Calculated properties

Au4 Cr1 Pd4 (110) (I4/mmm, #139), 11.9 Å thick film; BEEF-vdW (remark: not the ground state); magnetic moment 0.42 μ_B/atom
lithium oxide (001) (P4₂/mnm, #136), 4.6 Å thick film; DFT (PBEsol); surface energy per unit area 1.27 J/m^2
HfTe5 (Cmcm), Sn substituting for Hf, 1 in 6; rVV10 (remark: doubtful); energy of substitution 2.97 eV
Ga1 Pd1 Zr2 (P4/mmm, #123); DFT (r2SCAN); electronic density of states near the Fermi level (within about 0.2 eV) 0.674 states/eV per atom
Ta2PdSe6 (C2/m), Cl substituting for Se (site 3 of 3), 1 in 30; r2SCAN+D3(BJ); electronic density of states near the Fermi level (within about 0.4 eV) 0.168 states/eV per atom
Al2 As3 Ga4 P1 Sb2 (P1, #1); PET-OMat-S (machine-learned potential); volume per atom 25.2 Å3/atom
Al8 Y1 Zr3 (P3m1, #156), neutral Zr antisite on the Al site (site 1 of 4), 36-atom supercell, elemental reference states; WC (remark: doubtful: it includes the strain energy of another functional's geometry); defect formation enthalpy ΔH_f 1.02 eV
O4 V1 Zn2 (100) (C2/m, #12), 10.2 Å thick film; hybrid DFT (HSE06); magnetic moment 0.14 μ_B/atom
layered perovskite distrontium ruthenate, Cl substitutional on O (next to 2 Ru), x_Cl = 5%; DFT (r2SCAN); electronic density of states near the Fermi level (within about 0.4 eV) 0.443 states/eV per atom
Al2 As1 Cu1 Se2 (100) (I4̄m2, #119), 3.9 Å thick film; DFT (r2SCAN); calculated energy gap 1.22 eV
Cu1 Ga4 Pt3 Y2 (C222, #21), Sc substitutional on Y, substitution level 1/6; hybrid DFT (HSE06); energy of substitution 0.69 eV
Cl1 La1 Se1 (100) (Pnma, #62), 11.3 Å thick film; TASK; calculated energy gap 2.31 eV
Ag1 In2 Sc3 (110) (P4/mmm, #123), 9.5 Å thick film; r2SCAN+SOC (remark: doubtful); electronic density of states near the Fermi level (within about 0.2 eV) 0.877 states/eV per atom
Ba1 Cu2 Si1 (Pmmn, #59), neutral interstitial Si, 32-atom supercell, elemental reference states; DFT (r2SCAN); defect formation enthalpy ΔH_f 1.16 eV
Au1 Ni1 Sb10 Sn8 (Cmmm, #65); DFT (r2SCAN); density 7.362 g/cm^3; average nearest-neighbour interatomic distance 2.895 Å; lattice constant a 6.020 Å; lattice parameter b 30.01 Å; c lattice constant 6.050 Å; average bond length from Au to its 6 closest atoms 2.933 Å
RaAg2SnS4 (I222), (010) surface, 7.2 Å film; HSE12s; calculated direct band gap 2.845 eV
nickel orthosilicate spinel, Ga substitutional on Ni, substitution level 1/16; DFT (r2SCAN); lattice constant a 8.051 Å; doped-site bond distance d_avg, averaged over the 6 nearest neighbours 1.995 Å; lattice volume change on a per-atom basis 0.337 %
Cr2 O11 Ta2 (R3̄m, #166), atomically thin sheet, 2-layer stack; N12-SX; valence band maximum below the vacuum level 9.47 eV
Al6 Au3 Co1 (P3m1, #156); DFT (PBEsol); compression modulus 128 GPa
Ge2 Ni3 Sc2 (Cm, #8); DFT (r2SCAN); electronic density of states near the Fermi level (within about 0.4 eV) 0.618 states/eV per atom
Hg1 S1 Te1 Zn1 (Cm, #8); DFT (PBEsol); volume per atom 26.4 Å3/atom
As2 Ba1 Ir1 Mn1 (100) (I4̄m2, #119), 5.9 Å thick film; hybrid DFT (HSE06) (remark: not the ground state); calculated energy gap 0.00 eV
Ti4GaC3 (P63/mmc); DFT (LDA); electronic density of states near the Fermi level (within about 0.4 eV) 0.258 states/eV per atom
Al1 Ga1 S3 (Cmc2₁, #36); HSE06+D3; volume per atom 19.7 Å3/atom